formula; system; functional; remark; diffusion activation energy [eV]
single O atom inserted into amorphous Ru₄₆W₂₈N₂₆; mean across simulation boxes, uncorrected for zero-point motion; RPBE on rescaled r2SCAN geometries; "not checked against measurements; the glass itself settled at a site, which makes this unsure; a most stable site has a host atom moved to another place, and a lower one may have been missed; leaves out a cell with no converged saddle; for H in metallic glasses such barriers are mostly above the measured ones; a learned potential made the glass"; 1.99
single O atom inserted into amorphous W₄N; in one cell, at the highest saddle of the easiest endless path, with nearby atoms W 1.93, W 1.95, W 2.16, W 2.19 Å away, without zero-point energy; PBEsol on rescaled r2SCAN geometries; "not checked against measurements; a site's energy may be too low, if the glass itself settled; a most stable site has a host atom moved to another place, and a lower one may have been missed; for H in metallic glasses such barriers are mostly above the measured ones; a learned potential made the glass"; 2.03
single F atom inserted into amorphous Ta₇₅Si₂₅; mean across simulation boxes, uncorrected for zero-point motion; r2SCAN; "not checked against measurements; a most stable site has a host atom moved to another place, and a lower one may have been missed; for H in metallic glasses such barriers are mostly above the measured ones; a learned potential made the glass"; 1.65
single Cl atom inserted into amorphous TiN; in one cell, at the highest saddle of the easiest endless path, with nearby atoms Ti 2.34, Ti 2.39, Ti 2.44, N 2.55, N 2.60, Ti 2.62, N 2.68, Ti 2.97 Å away, without zero-point energy; PBEsol on rescaled r2SCAN geometries; "not checked against measurements; the glass itself settled at a site, which makes this unsure; a most stable site has a host atom moved to another place, and a lower one may have been missed; one hop may have a higher saddle; an unconverged hop may be higher; for H in metallic glasses such barriers are mostly above the measured ones; a learned potential made the glass"; 3.43